Computed values

| Crystal | Space group | Method | Remark | Total magnetic moment per atom [μB per atom] |
|---|---|---|---|---|
| tetragonal Mn$_{2}$IrAl | I$\bar{4}$m2 | DFT-r2SCAN | - | 0.01 |
| MoAu5P4 | P4/mmm | r2SCAN+rVV10 | - | 0.00 |
| monoclinic CuIn$_{2}$GeO$_{6}$ | P2$_{1}$/m | DFT-r2SCAN | the magnetic order is undecided | 0.03 |
| MgNb2Si | C2/m | DFT-r2SCAN | - | 0.00 |
| monoclinic Ti$_{2}$GeO$_{3}$ | C2/m | r2SCAN+U | - | 0.00 |
| Be7C2N2 | Fd-3m | r2SCAN+rVV10 | - | 0.00 |
| Ag4RuO5 | P4/mbm | DFT-r2SCAN | - | 0.00 |
| monoclinic Zr$_{2}$MoO$_{7}$ | C2/c | r2SCAN+rVV10 | - | 0.00 |